FeZn6 (Fm-3m) | r²SCAN | largest atomic magnetic moment 2.32 Bohr magnetons | magnetic polarization J 0.00 T | absolute value of the spin polarization at E_F 0.00 % | energy gain of the FM state over the most stable alternative spin configuration -10 meV per magnetic atom
CS2Sc3 (Immm) | derived from VASP (r2SCAN) and from the RPA on formation and cohesion (on r2SCAN's orbitals) | discrepancy in energy of formation between the random-phase approximation and the exchange-correlation functional 0.03 eV per atom
CaMgO2 (Pmmn) | HSE06 | bulk modulus calculated with the HSE06 hybrid functional 134.1 GPa | shear modulus calculated with the HSE06 hybrid functional 90 GPa | HSE06 Young's modulus 221 GPa
PrSn2 (Cmmm) | r2SCAN+rVV10 | ρ 7.46 g/cm^3 | energy relative to competing phases -1 meV/atom | DOS(E_F) 0.43 per eV per atom
T2-Al2C2Mg (P-3m1) | diffusion Monte Carlo on cohesion (with LDA's fixed nodes, against r2SCAN+rVV10) | change in cohesive energy on going from DFT to diffusion QMC -0.20 eV per atom
Fe13Ge2 (P-1), (010) surface | PBEsol | surface energy 2.33 J/m^2
GaSe2 (P21/c) | a fit to the RPA's screening (on r2SCAN's bands) | inverse screening length μ 1.16 Å⁻¹
Ni5YZn7 (Imm2) | r²SCAN | ρ 7.99 g/cm^3 | energy relative to competing phases 24 meV/atom | cohesive energy 3.20 eV per atom | DOS(E_F) 0.45 per eV per atom